Relaxed structures from a DFT study of acac adsorbed on Al/Cu-terminated θ-CuAl2(101)

They can include metastable forms and reference structures, such as a clean host or a free molecule. Learned potentials proposed many of the starting structures, and made any amorphous part.

A slab (Al48C5Cu24H7O2), relaxed in rev-vdW-DF2 with the first 30 atoms held:
86
Lattice="12.0884 0 0 -3.0221 11.6434 0 0 0 25" pbc="T T F"
Al 3.979 2.763 6
Al 10.023 2.763 6
Al 0.957 6.644 6
Al 7.001 6.644 6
Al -2.065 10.525 6
Al 3.979 10.525 6
Cu 0 1.254 6.348
Cu 6.044 1.254 6.348
Cu 3.022 5.135 6.348
Cu 9.066 5.135 6.348
Cu 0 9.016 6.348
Cu 6.044 9.016 6.348
Al 0.957 3.626 6.696
Al 7.001 3.626 6.696
Al 3.979 7.507 6.696
Al 10.023 7.507 6.696
Al 0.957 11.388 6.696
Al 7.001 11.388 6.696
Al 2.065 1.235 7.896
Al 8.11 1.235 7.896
Al -0.957 5.116 7.896
Al 5.088 5.116 7.896
Al 2.065 8.997 7.896
Al 8.11 8.997 7.896
Cu 3.022 3.607 8.244
Cu 9.066 3.607 8.244
Cu 0 7.488 8.244
Cu 6.044 7.488 8.244
Cu 3.022 11.369 8.244
Cu 9.066 11.369 8.244
Al 5.074 2.087 8.588
Al 11.123 2.085 8.589
Al 2.044 5.961 8.579
Al 8.092 5.965 8.591
Al -0.961 9.846 8.613
Al 5.038 9.839 8.602
Al 7.015 3.576 9.747
Al 3.992 7.439 9.723
Al 7.007 11.324 9.743
Al 0.97 3.565 9.756
Al 10.034 7.447 9.759
Al 0.968 11.344 9.782
Cu 3.008 2.044 10.13
Cu 9.066 2.046 10.135
Cu -0.017 5.92 10.139
Cu 9.053 9.809 10.148
Cu 6.035 5.925 10.156
Cu 2.97 9.847 10.259
Al 0.978 0.502 10.498
Al 7.012 0.522 10.492
Al 4.017 4.36 10.483
Al 10.03 4.378 10.511
Al 7.031 8.24 10.509
Al 0.956 8.277 10.497
Al 5.031 2.005 11.649
Al 11.101 2.002 11.649
Al 2.035 5.828 11.59
Al 5.081 9.763 11.602
Al 8.075 5.877 11.657
Al -0.959 9.789 11.657
Cu 3.046 0.437 12.022
Cu 9.113 0.435 12.021
Cu 0.027 4.308 12.036
Cu 6.082 4.291 12.038
Cu 3.094 8.098 11.958
Cu 9.11 8.2 12.039
Al 1.686 2.526 12.346
Al 7.735 2.53 12.316
Al -1.341 6.407 12.339
Al 7.731 10.298 12.339
Al 4.698 6.337 12.363
Al 1.915 10.613 12.558
O 1.618 9.133 13.663
O 3.028 11.394 13.818
H 2.026 6.805 14.896
C 2.015 8.926 14.889
C 3.301 11.02 15.027
H 8.177 0.384 15.242
H 0.485 7.524 15.376
C 1.576 7.629 15.48
C 2.82 9.829 15.588
C 7.222 0.294 15.789
H 6.782 1.303 15.813
H 1.867 7.527 16.531
H 3.105 9.584 16.61
H 4.389 11.587 16.81

A slab (Al48C5Cu24H7O2), relaxed in rev-vdW-DF2 with the first 30 atoms held:
86
Lattice="12.0884 0 0 -3.0221 11.6434 0 0 0 25" pbc="T T F"
Al 3.979 2.763 6
Al 10.023 2.763 6
Al 0.957 6.644 6
Al 7.001 6.644 6
Al -2.065 10.525 6
Al 3.979 10.525 6
Cu 0 1.254 6.348
Cu 6.044 1.254 6.348
Cu 3.022 5.135 6.348
Cu 9.066 5.135 6.348
Cu 0 9.016 6.348
Cu 6.044 9.016 6.348
Al 0.957 3.626 6.696
Al 7.001 3.626 6.696
Al 3.979 7.507 6.696
Al 10.023 7.507 6.696
Al 0.957 11.388 6.696
Al 7.001 11.388 6.696
Al 2.065 1.235 7.896
Al 8.11 1.235 7.896
Al -0.957 5.116 7.896
Al 5.088 5.116 7.896
Al 2.065 8.997 7.896
Al 8.11 8.997 7.896
Cu 3.022 3.607 8.244
Cu 9.066 3.607 8.244
Cu 0 7.488 8.244
Cu 6.044 7.488 8.244
Cu 3.022 11.369 8.244
Cu 9.066 11.369 8.244
Al 5.084 2.084 8.613
Al 11.082 2.076 8.603
Al 2.056 5.966 8.59
Al 8.096 5.969 8.588
Al -0.975 9.846 8.591
Al 5.065 9.842 8.578
Al 0.962 3.562 9.743
Al 10.037 7.457 9.748
Al 7.014 11.32 9.724
Al 7.012 3.582 9.782
Al 3.992 7.446 9.756
Al 0.967 11.328 9.758
Cu 3.008 2.046 10.148
Cu -0.002 5.927 10.136
Cu 6.029 5.926 10.129
Cu 3.004 9.801 10.139
Cu 9.056 9.806 10.156
Cu 9.014 2.083 10.259
Al 0.986 0.478 10.509
Al 7 0.514 10.496
Al 3.998 4.384 10.497
Al 10.033 4.403 10.492
Al 7.039 8.24 10.482
Al 0.963 8.259 10.511
Al 11.124 2.001 11.603
Al 2.034 5.883 11.65
Al 8.052 5.886 11.649
Al 5.057 9.708 11.59
Al 5.084 2.027 11.655
Al -0.992 9.758 11.657
Cu 9.138 0.335 11.959
Cu 3.065 0.438 12.038
Cu 0.045 4.316 12.022
Cu 6.066 4.318 12.021
Cu 3.048 8.189 12.036
Cu 9.104 8.172 12.038
Al 1.687 2.535 12.339
Al -1.333 6.41 12.318
Al 4.707 6.407 12.346
Al 1.679 10.288 12.338
Al 7.719 10.217 12.364
Al 7.955 2.847 12.554
O 7.654 1.365 13.655
O 9.061 3.627 13.82
C 8.032 1.163 14.888
H 5.024 10.686 14.904
C 9.314 3.259 15.035
H -0.928 4.275 15.271
H 3.474 11.404 15.355
C 4.564 11.512 15.477
C 8.823 2.071 15.596
C 10.2 4.181 15.807
H 9.754 5.188 15.825
H 4.836 11.415 16.533
H 9.092 1.832 16.623
H 10.378 3.834 16.83

A slab (Al48C5Cu24H7O2), relaxed in rev-vdW-DF2 with the first 30 atoms held:
86
Lattice="12.0884 0 0 -3.0221 11.6434 0 0 0 25" pbc="T T F"
Al 3.979 2.763 6
Al 10.023 2.763 6
Al 0.957 6.644 6
Al 7.001 6.644 6
Al -2.065 10.525 6
Al 3.979 10.525 6
Cu 0 1.254 6.348
Cu 6.044 1.254 6.348
Cu 3.022 5.135 6.348
Cu 9.066 5.135 6.348
Cu 0 9.016 6.348
Cu 6.044 9.016 6.348
Al 0.957 3.626 6.696
Al 7.001 3.626 6.696
Al 3.979 7.507 6.696
Al 10.023 7.507 6.696
Al 0.957 11.388 6.696
Al 7.001 11.388 6.696
Al 2.065 1.235 7.896
Al 8.11 1.235 7.896
Al -0.957 5.116 7.896
Al 5.088 5.116 7.896
Al 2.065 8.997 7.896
Al 8.11 8.997 7.896
Cu 3.022 3.607 8.244
Cu 9.066 3.607 8.244
Cu 0 7.488 8.244
Cu 6.044 7.488 8.244
Cu 3.022 11.369 8.244
Cu 9.066 11.369 8.244
Al 5.065 2.091 8.577
Al 11.118 2.068 8.597
Al 2.063 5.97 8.586
Al 8.094 5.961 8.569
Al -1.015 9.826 8.618
Al 5.06 9.845 8.587
Al 0.987 3.556 9.729
Al 6.989 3.6 9.736
Al 0.952 11.324 9.745
Al 10.042 7.418 9.777
Al 3.981 7.463 9.784
Al 6.976 11.308 9.776
Cu 3.018 2.05 10.124
Cu 9.046 2.069 10.088
Cu 0.001 5.889 10.111
Cu 2.96 9.793 10.138
Cu 6.02 5.969 10.17
Cu 9.014 9.785 10.246
Al 10.113 4.305 10.436
Al 0.979 0.503 10.455
Al 6.967 0.603 10.453
Al 3.965 4.402 10.484
Al 0.803 8.286 10.562
Al 7.102 8.196 10.695
Al 8.119 5.704 11.559
Al 1.967 5.844 11.642
Al 11.046 1.979 11.722
Al 5.048 2.053 11.653
Al 4.803 9.96 11.766
Al -1.159 9.961 11.918
Cu 3.114 0.487 12.006
Cu 8.987 0.551 11.965
Cu 0.067 4.195 12.004
Cu 6.023 4.346 12.041
Cu 2.915 8.172 12.019
Cu 9.234 7.923 12.054
Al 1.732 2.51 12.346
Al 7.732 2.638 12.33
O 6.201 8.837 12.264
Al -1.264 6.171 12.351
Al 4.564 6.353 12.375
Al 1.596 10.265 12.364
Al 8.137 10.938 12.401
C 7.061 9.465 13.335
O -2.416 10.383 13.485
C 8.154 8.56 13.802
C 9.394 9.142 14.036
H 5.347 10.492 14.246
H 7.913 7.644 14.361
C 6.145 9.774 14.513
H -0.659 8.744 14.651
H 5.67 8.855 14.905
C -1.689 8.659 15.029
H -1.883 7.617 15.314
H 6.727 10.24 15.323
H -1.761 9.294 15.929

A slab (Al48C5Cu24H7O2), relaxed in rev-vdW-DF2 with the first 30 atoms held:
86
Lattice="12.0884 0 0 -3.0221 11.6434 0 0 0 25" pbc="T T F"
Al 3.979 2.763 6
Al 10.023 2.763 6
Al 0.957 6.644 6
Al 7.001 6.644 6
Al -2.065 10.525 6
Al 3.979 10.525 6
Cu 0 1.254 6.348
Cu 6.044 1.254 6.348
Cu 3.022 5.135 6.348
Cu 9.066 5.135 6.348
Cu 0 9.016 6.348
Cu 6.044 9.016 6.348
Al 0.957 3.626 6.696
Al 7.001 3.626 6.696
Al 3.979 7.507 6.696
Al 10.023 7.507 6.696
Al 0.957 11.388 6.696
Al 7.001 11.388 6.696
Al 2.065 1.235 7.896
Al 8.11 1.235 7.896
Al -0.957 5.116 7.896
Al 5.088 5.116 7.896
Al 2.065 8.997 7.896
Al 8.11 8.997 7.896
Cu 3.022 3.607 8.244
Cu 9.066 3.607 8.244
Cu 0 7.488 8.244
Cu 6.044 7.488 8.244
Cu 3.022 11.369 8.244
Cu 9.066 11.369 8.244
Al 5.066 2.08 8.579
Al 11.114 2.084 8.591
Al 2.062 5.965 8.614
Al 8.06 5.957 8.603
Al -0.966 9.847 8.59
Al 5.073 9.85 8.588
Al 7.015 3.558 9.725
Al 10.028 7.443 9.744
Al 7.015 11.338 9.747
Al 0.967 3.566 9.758
Al 3.99 7.464 9.782
Al 0.969 11.328 9.756
Cu 3.004 2.039 10.139
Cu -0.014 5.928 10.148
Cu 3.006 9.808 10.129
Cu 9.065 9.808 10.136
Cu 9.057 2.044 10.155
Cu 5.993 5.964 10.259
Al 0.962 0.497 10.511
Al 7.038 0.479 10.482
Al 3.978 4.395 10.496
Al 10.052 4.36 10.509
Al 0.975 8.266 10.497
Al 7.011 8.284 10.492
Al 5.056 1.947 11.591
Al 8.103 5.883 11.605
Al 5.03 9.768 11.646
Al 11.096 1.996 11.657
Al 2.062 5.908 11.655
Al -0.989 9.764 11.651
Cu 3.047 0.427 12.036
Cu 9.104 0.41 12.037
Cu 6.118 4.217 11.96
Cu 0.042 4.319 12.038
Cu 3.042 8.201 12.019
Cu 9.111 8.198 12.023
Al 1.679 2.527 12.338
Al -1.335 6.417 12.34
Al 1.684 10.29 12.346
Al 7.734 10.292 12.318
Al 7.72 2.454 12.364
Al 4.93 6.727 12.55
O 4.638 5.246 13.656
O 6.021 7.523 13.818
H 5.062 2.944 14.935
C 4.998 5.062 14.897
C 6.247 7.178 15.045
H 3.485 3.628 15.341
H 8.067 8.235 15.311
C 4.568 3.763 15.488
C 5.759 5.991 15.61
C 7.096 8.126 15.825
H 6.629 9.124 15.822
H 4.818 3.683 16.552
H 6.008 5.769 16.646
H 7.257 7.794 16.857

A slab (Al48C5Cu24H7O2), relaxed in rev-vdW-DF2 with the first 30 atoms held:
86
Lattice="12.0884 0 0 -3.0221 11.6434 0 0 0 25" pbc="T T F"
Al 3.979 2.763 6
Al 10.023 2.763 6
Al 0.957 6.644 6
Al 7.001 6.644 6
Al -2.065 10.525 6
Al 3.979 10.525 6
Cu 0 1.254 6.348
Cu 6.044 1.254 6.348
Cu 3.022 5.135 6.348
Cu 9.066 5.135 6.348
Cu 0 9.016 6.348
Cu 6.044 9.016 6.348
Al 0.957 3.626 6.696
Al 7.001 3.626 6.696
Al 3.979 7.507 6.696
Al 10.023 7.507 6.696
Al 0.957 11.388 6.696
Al 7.001 11.388 6.696
Al 2.065 1.235 7.896
Al 8.11 1.235 7.896
Al -0.957 5.116 7.896
Al 5.088 5.116 7.896
Al 2.065 8.997 7.896
Al 8.11 8.997 7.896
Cu 3.022 3.607 8.244
Cu 9.066 3.607 8.244
Cu 0 7.488 8.244
Cu 6.044 7.488 8.244
Cu 3.022 11.369 8.244
Cu 9.066 11.369 8.244
Al 5.073 2.087 8.588
Al 11.123 2.085 8.589
Al 2.043 5.961 8.579
Al 8.092 5.965 8.591
Al -0.96 9.846 8.613
Al 5.038 9.839 8.602
Al 7.015 3.576 9.747
Al 3.992 7.439 9.723
Al 7.007 11.324 9.743
Al 0.97 3.565 9.756
Al 10.034 7.447 9.759
Al 0.968 11.344 9.782
Cu 3.007 2.044 10.13
Cu 9.065 2.046 10.136
Cu -0.017 5.92 10.139
Cu 9.053 9.809 10.148
Cu 6.035 5.925 10.156
Cu 2.97 9.847 10.259
Al 0.978 0.502 10.498
Al 7.012 0.522 10.492
Al 4.017 4.359 10.482
Al 10.03 4.378 10.511
Al 7.031 8.24 10.509
Al 0.956 8.277 10.497
Al 5.031 2.005 11.649
Al 11.101 2.002 11.649
Al 2.035 5.828 11.59
Al 5.081 9.763 11.602
Al 8.075 5.877 11.657
Al -0.959 9.789 11.657
Cu 3.046 0.437 12.022
Cu 9.113 0.435 12.022
Cu 0.027 4.308 12.036
Cu 6.082 4.291 12.038
Cu 3.094 8.098 11.958
Cu 9.109 8.2 12.039
Al 1.685 2.526 12.346
Al 7.735 2.53 12.317
Al -1.341 6.407 12.339
Al 7.731 10.298 12.339
Al 4.698 6.337 12.363
Al 1.914 10.612 12.559
O 1.62 9.131 13.664
O 3.024 11.395 13.82
H 2.042 6.803 14.899
C 2.018 8.924 14.89
C 3.299 11.021 15.028
H 8.173 0.387 15.243
H 0.494 7.512 15.37
C 1.584 7.625 15.479
C 2.821 9.828 15.589
C 7.219 0.296 15.79
H 6.778 1.305 15.815
H 1.871 7.526 16.532
H 3.107 9.584 16.61
H 4.386 11.59 16.811
